Simulation summary

DFT-LDA run on Y-doped antipolar orthorhombic Pbca ZrO2 with 12.5% Y on the cation sites and 3.12% charge-compensating O vacancies on the O sites, clamped to the polar phase's (001) plane at -2% biaxial strain, in its own lowest orientation, one quasi-random Zr28Y4O62 cell (remark: not checked against measurements) finished: shortest edge of the pseudocubic cell = 4.955 Å, middle edge of the pseudocubic cell = 5.115 Å, longest edge of the pseudocubic cell = 5.245 Å